Calculated properties

one Sb atom on free-standing monolayer 1T-PtSe2 with two Se vacancies, one in each face and as close as they can be | rev-vdW-DF2 on r²SCAN+rVV10 geometries (remark: the same calculation in r2SCAN+rVV10 missed its lab check; may not be converged) | E<sub>b</sub> at the lowest-energy site, relative to the free atom (positive = bound): 4.13 eV | transition-state energy for penetration relative to the free atom: -2.51 eV | most favorable site energy, adatom on the perfect sheet as reference: -2.88 eV | relative energy of the pass-through transition state (zero: adatom on pristine sheet): -1.25 eV
single Mn atom on freestanding pristine monolayer 1T-HfSe<sub>2</sub> | RPBE on r²SCAN+rVV10 geometries (remark: the same calculation in r2SCAN+rVV10 missed its lab check; may not be converged) | E<sub>b</sub> at the lowest-energy site, relative to the free atom (positive = bound): 1.81 eV | transition-state energy for penetration relative to the free atom: 0.01 eV
one Zn atom on free-standing monolayer 1H-MoSe2 with two Se vacancies, one in each face and as close as they can be | HSE06+rVV10 on r²SCAN+rVV10 geometries (remark: the same calculation in r2SCAN+rVV10 missed its lab check) | E<sub>b</sub> at the lowest-energy site, relative to the free atom (positive = bound): 0.89 eV | transition-state energy for penetration relative to the free atom: 0.94 eV | most favorable site energy, adatom on the perfect sheet as reference: -0.66 eV | relative energy of the pass-through transition state (zero: adatom on pristine sheet): 1.17 eV
lone Pt atom on a substrate-free pristine 1H-WSe<sub>2</sub> single layer | HSE06+rVV10 on r²SCAN+rVV10 geometries (remark: the same calculation in r2SCAN+rVV10 missed its lab check) | E<sub>b</sub> at the lowest-energy site, relative to the free atom (positive = bound): 2.58 eV | transition-state energy for penetration relative to the free atom: -0.15 eV
lone copper atom on a free-standing one-layer 1H-MoTe<sub>2</sub> membrane with one vacant Te column (two Te atoms missing) | RPBE on r²SCAN+rVV10 geometries (remark: the same calculation in r2SCAN+rVV10 missed its lab check) | E<sub>b</sub> at the lowest-energy site, relative to the free atom (positive = bound): 2.13 eV | transition-state energy for penetration relative to the free atom: -1.18 eV | most favorable site energy, adatom on the perfect sheet as reference: -1.37 eV | relative energy of the pass-through transition state (zero: adatom on pristine sheet): -0.41 eV
copper in No. 225, H-O interstitial pair, 108-site supercell, 4.40 Å apart, sharing no host neighbours, H beside 6 Cu, O beside 6 Cu | r2SCAN meta-GGA (remark: not checked against measurements) | E<sub>bind</sub> (> 0 attractive, < 0 repulsive): 0.008 eV
single Ni adatom on freestanding graphene with a six-atom vacancy where one complete ring is removed | HSE06+rVV10 on r²SCAN+rVV10 geometries (remark: the same calculation in r2SCAN+rVV10 missed its lab check) | E<sub>b</sub> at the lowest-energy site, relative to the free atom (positive = bound): 5.53 eV | most favorable site energy, adatom on the perfect sheet as reference: -4.96 eV
Mo in Im-3m, Al-N pair (Al on Mo's site and interstitial N), 108-site supercell, 3.53 Å apart, sharing 2 host neighbours, N beside 6 Mo | PBEsol on rescaled r²SCAN geometries (remark: not checked against measurements; the interaction reaches far, so further shells and periodic images may matter) | E<sub>bind</sub> (> 0 attractive, < 0 repulsive): 0.160 eV
isolated W atom on unsupported graphene with a 21.8° tilt GB made up of five- and seven-membered rings | r²SCAN+rVV10 (remark: this method missed its lab check) | E<sub>b</sub> at the lowest-energy site, relative to the free atom (positive = bound): 1.17 eV | transition-state energy for penetration relative to the free atom: 1.77 eV | energy at the most stable site relative to bulk W: 7.19 eV | energy relative to bulk W at the transition state for passing through: 10.13 eV | most favorable site energy, adatom on the perfect sheet as reference: -0.58 eV | relative energy of the pass-through transition state (zero: adatom on pristine sheet): 2.36 eV
one Ca atom on free-standing monolayer 1H-WS2 with a vacancy of one W and three of its S neighbours (cut from the upper face) | r²SCAN+rVV10 (remark: this method missed its lab check) | E<sub>b</sub> at the lowest-energy site, relative to the free atom (positive = bound): 4.22 eV | transition-state energy for penetration relative to the free atom: -3.02 eV | energy at the most stable site relative to bulk Ca: -1.98 eV | energy relative to bulk Ca at the transition state for passing through: -0.78 eV | most favorable site energy, adatom on the perfect sheet as reference: -3.01 eV | relative energy of the pass-through transition state (zero: adatom on pristine sheet): -1.81 eV
one Ag atom on free-standing pristine monolayer h-BN, at 2% biaxial tension | rev-vdW-DF2 on r²SCAN+rVV10 geometries (remark: the same calculation in r2SCAN+rVV10 missed its lab check) | E<sub>b</sub> at the lowest-energy site, relative to the free atom (positive = bound): 0.19 eV | transition-state energy for penetration relative to the free atom: 8.38 eV
one Y atom on free-standing monolayer h-BN with a four-atom hole (one N and its three neighbours) whose 6 rim atoms are replaced by O | rev-vdW-DF2 on r²SCAN+rVV10 geometries (remark: the same calculation in r2SCAN+rVV10 missed its lab check) | E<sub>b</sub> at the lowest-energy site, relative to the free atom (positive = bound): 2.03 eV | transition-state energy for penetration relative to the free atom: -1.74 eV | most favorable site energy, adatom on the perfect sheet as reference: -1.46 eV | relative energy of the pass-through transition state (zero: adatom on pristine sheet): -1.17 eV
lone ruthenium atom on a free-standing one-layer 1T-HfSe<sub>2</sub> membrane with two Se vacancies, one in each face and as near each other as possible | RPBE on r²SCAN+rVV10 geometries (remark: the same calculation in r2SCAN+rVV10 missed its lab check; the empty opening is metastable) | E<sub>b</sub> at the lowest-energy site, relative to the free atom (positive = bound): 5.90 eV | transition-state energy for penetration relative to the free atom: -4.66 eV | most favorable site energy, adatom on the perfect sheet as reference: -2.03 eV | relative energy of the pass-through transition state (zero: adatom on pristine sheet): -0.79 eV
one chromium atom on a free-standing graphene sheet with a four-atom vacancy (a carbon atom and its three bonded neighbours removed) | rev-vdW-DF2 on r²SCAN+rVV10 geometries (remark: the same calculation in r2SCAN+rVV10 missed its lab check) | E<sub>b</sub> at the lowest-energy site, relative to the free atom (positive = bound): 3.10 eV | most favorable site energy, adatom on the perfect sheet as reference: -2.69 eV
single Nb atom on freestanding pristine monolayer 1T-HfS<sub>2</sub> | RPBE on r²SCAN+rVV10 geometries (remark: the same calculation in r2SCAN+rVV10 missed its lab check; may not be converged) | E<sub>b</sub> at the lowest-energy site, relative to the free atom (positive = bound): 4.33 eV | transition-state energy for penetration relative to the free atom: -1.52 eV
one W atom adsorbed on 2% biaxially tensile-strained free-standing pristine monolayer h-BN | RPBE on r²SCAN+rVV10 geometries (remark: the same calculation in r2SCAN+rVV10 missed its lab check) | E<sub>b</sub> at the lowest-energy site, relative to the free atom (positive = bound): -0.09 eV
Li/1T-PtS<sub>2</sub> monolayer with one upper-face S monovacancy (one Li atom, no substrate) | rev-vdW-DF2 on r²SCAN+rVV10 geometries (remark: the same calculation in r2SCAN+rVV10 missed its lab check) | E<sub>b</sub> at the lowest-energy site, relative to the free atom (positive = bound): 2.77 eV | transition-state energy for penetration relative to the free atom: -0.82 eV | most favorable site energy, adatom on the perfect sheet as reference: -0.66 eV | relative energy of the pass-through transition state (zero: adatom on pristine sheet): 1.30 eV
Ir adatom on free-standing 1H-MoS<sub>2</sub> monolayer with a MoS_3 vacancy cut from the upper face, one Mo removed with three of its S neighbours | HSE06+rVV10 on r²SCAN+rVV10 geometries (remark: the same calculation in r2SCAN+rVV10 missed its lab check) | E<sub>b</sub> at the lowest-energy site, relative to the free atom (positive = bound): 7.94 eV | most favorable site energy, adatom on the perfect sheet as reference: -4.91 eV
single Mo atom on free-standing graphene with a six-atom vacancy (one ring removed) whose 6 edge atoms are each terminated by one H | HSE06+rVV10 on r²SCAN+rVV10 geometries (remark: the same calculation in r2SCAN+rVV10 missed its lab check; a lower state that displaces an atom of the sheet isn't counted) | E<sub>b</sub> at the lowest-energy site, relative to the free atom (positive = bound): 0.59 eV | most favorable site energy, adatom on the perfect sheet as reference: -0.32 eV
one Mo atom on free-standing monolayer 1H-WS2 with two neighbouring S vacancies in the upper face | rev-vdW-DF2 on r²SCAN+rVV10 geometries (remark: the same calculation in r2SCAN+rVV10 missed its lab check) | E<sub>b</sub> at the lowest-energy site, relative to the free atom (positive = bound): 4.57 eV | transition-state energy for penetration relative to the free atom: -0.57 eV | most favorable site energy, adatom on the perfect sheet as reference: -3.59 eV | relative energy of the pass-through transition state (zero: adatom on pristine sheet): 0.40 eV
Al in Fm-3m, F-N pair (F off-centre on a vacant Al site and interstitial N), 108-site supercell, 2.74 Å apart, sharing 1 host neighbour, F beside 3 Al, N beside 4 Al | r2SCAN meta-GGA (remark: not checked against measurements; may include binding to the vacancy beside F; the interaction reaches far, so further shells and periodic images may matter) | E<sub>bind</sub> (> 0 attractive, < 0 repulsive): 0.350 eV
one In atom adsorbed on 2% biaxially tensile-strained free-standing monolayer h-BN with a single B vacancy | RPBE on r²SCAN+rVV10 geometries (remark: the same calculation in r2SCAN+rVV10 missed its lab check) | E<sub>b</sub> at the lowest-energy site, relative to the free atom (positive = bound): 4.95 eV | transition-state energy for penetration relative to the free atom: -4.03 eV
Al/1T-SnS<sub>2</sub> monolayer with one upper-face S monovacancy (one Al atom, no substrate) | rev-vdW-DF2 on r²SCAN+rVV10 geometries (remark: the same calculation in r2SCAN+rVV10 missed its lab check; a site away from the opening is lower) | E<sub>b</sub> at the lowest-energy site, relative to the free atom (positive = bound): 4.94 eV | most favorable site energy, adatom on the perfect sheet as reference: -1.27 eV
Y adatom on free-standing DV-graphene | HSE06+rVV10 on r²SCAN+rVV10 geometries (remark: the same calculation in r2SCAN+rVV10 missed its lab check) | E<sub>b</sub> at the lowest-energy site, relative to the free atom (positive = bound): 5.82 eV | transition-state energy for penetration relative to the free atom: -3.39 eV | most favorable site energy, adatom on the perfect sheet as reference: -4.13 eV | relative energy of the pass-through transition state (zero: adatom on pristine sheet): -1.70 eV
Rh adatom on a free-standing GaS monolayer containing a single top-layer S vacancy | rev-vdW-DF2 on r²SCAN+rVV10 geometries (remark: the same calculation in r2SCAN+rVV10 missed its lab check) | E<sub>b</sub> at the lowest-energy site, relative to the free atom (positive = bound): 6.49 eV | transition-state energy for penetration relative to the free atom: -2.80 eV | most favorable site energy, adatom on the perfect sheet as reference: -3.76 eV | relative energy of the pass-through transition state (zero: adatom on pristine sheet): -0.08 eV
one Ir atom on free-standing pristine monolayer 1H-WSe2 | rev-vdW-DF2 on r²SCAN+rVV10 geometries (remark: the same calculation in r2SCAN+rVV10 missed its lab check) | E<sub>b</sub> at the lowest-energy site, relative to the free atom (positive = bound): 2.94 eV | transition-state energy for penetration relative to the free atom: -1.47 eV
one Mo atom on free-standing monolayer 1H-MoSe2 with a vacancy of one Mo and all its six Se neighbours | rev-vdW-DF2 on r²SCAN+rVV10 geometries (remark: the same calculation in r2SCAN+rVV10 missed its lab check; the empty opening is metastable) | E<sub>b</sub> at the lowest-energy site, relative to the free atom (positive = bound): 7.46 eV | transition-state energy for penetration relative to the free atom: -6.79 eV | most favorable site energy, adatom on the perfect sheet as reference: -6.35 eV | relative energy of the pass-through transition state (zero: adatom on pristine sheet): -5.68 eV
one Ru atom on free-standing monolayer h-BN with a single B vacancy whose 3 rim atoms are replaced by O | r²SCAN+rVV10 (remark: this method missed its lab check) | E<sub>b</sub> at the lowest-energy site, relative to the free atom (positive = bound): 0.70 eV | transition-state energy for penetration relative to the free atom: 1.63 eV | energy at the most stable site relative to bulk Ru: 5.97 eV | energy relative to bulk Ru at the transition state for passing through: 8.31 eV | most favorable site energy, adatom on the perfect sheet as reference: 0.18 eV | relative energy of the pass-through transition state (zero: adatom on pristine sheet): 2.52 eV
lone titanium atom on a free-standing one-layer 1H-WS<sub>2</sub> membrane with one vacant S column (two S atoms missing) | RPBE on r²SCAN+rVV10 geometries (remark: the same calculation in r2SCAN+rVV10 missed its lab check) | E<sub>b</sub> at the lowest-energy site, relative to the free atom (positive = bound): 4.03 eV | transition-state energy for penetration relative to the free atom: 0.62 eV | most favorable site energy, adatom on the perfect sheet as reference: -2.48 eV | relative energy of the pass-through transition state (zero: adatom on pristine sheet): 2.16 eV
one K atom on free-standing monolayer 1H-TaS2 with one S vacancy in the upper face | rev-vdW-DF2 (remark: the same calculation in r2SCAN+rVV10 missed its lab check; a site away from the opening is lower) | E<sub>b</sub> at the lowest-energy site, relative to the free atom (positive = bound): 3.05 eV | energy at the most stable site relative to bulk K: -2.22 eV | most favorable site energy, adatom on the perfect sheet as reference: 0.36 eV
one Rh atom on a substrate-free 1H-MoS<sub>2</sub> single layer with an isolated S vacancy in the upper atomic plane of S | RPBE on r²SCAN+rVV10 geometries (remark: the same calculation in r2SCAN+rVV10 missed its lab check) | E<sub>b</sub> at the lowest-energy site, relative to the free atom (positive = bound): 3.88 eV | transition-state energy for penetration relative to the free atom: 1.11 eV | most favorable site energy, adatom on the perfect sheet as reference: -1.53 eV | relative energy of the pass-through transition state (zero: adatom on pristine sheet): 3.46 eV
In adatom on free-standing graphene with a hexavacancy (one six-membered ring missing) whose 6 rim atoms are replaced by O | HSE06+rVV10 on r²SCAN+rVV10 geometries (remark: the same calculation in r2SCAN+rVV10 missed its lab check) | E<sub>b</sub> at the lowest-energy site, relative to the free atom (positive = bound): 1.15 eV | transition-state energy for penetration relative to the free atom: -1.14 eV | most favorable site energy, adatom on the perfect sheet as reference: -0.21 eV | relative energy of the pass-through transition state (zero: adatom on pristine sheet): -0.20 eV